Task: estimate the r2SCAN+rVV10 result for the reaction Hf(MeCp)2Me2 → C14H19Hf* + H* (by C-H scission; Hf(MeCp)2Me2 = dimethylbis(methylcyclopentadienyl)hafnium) on bare Ru(0001) surface (1.57 nm² cell).
Answer: Bader charge of the reacting Ru atom at the transition state 0.09 e, Bader charge of the reacting C atom at the transition state -0.33 e and Bader charge of the reacting H atom at the transition state -0.04 e

Q: What does r2SCAN+rVV10 give for the reaction Hf(NMe2)4 → C8H23HfN4* + H* (by C-H scission; Hf(NMe2)4 = tetrakis(dimethylamido)hafnium) at a full inhibitor layer of bis(dimethylamino)dimethylsilane (bound by SiMe2(NMe2)2 + H* → SiC4H12N* + C2H7N; 1.9 per nm²) on disordered RuO2 layer on Ru(0001), with 3.8 OH per nm² (a model of ruthenium's native oxide) (1.57 nm² cell) (remark: one patch of a glass that a learned potential made)?
A: The Bader charge of the reacting Ru atom at the transition state is 1.25 e, the Bader charge of the reacting O atom at the transition state is -0.85 e, the Bader charge of the reacting C atom at the transition state is 0.38 e and the Bader charge of the reacting H atom at the transition state is 0.33 e.

Task: estimate the r2SCAN+rVV10 result for the reaction Ru(tmm)(CO)3 → Ru(tmm)(CO)2* + CO* (Ru(tmm)(CO)3 = tricarbonyl(trimethylenemethane)ruthenium) on bare Cu(110) surface (1.08 nm² cell).
Answer: Bader charge of the reacting Ru atom at the transition state 0.47 e and Bader charge of the reacting C atom at the transition state 0.81 e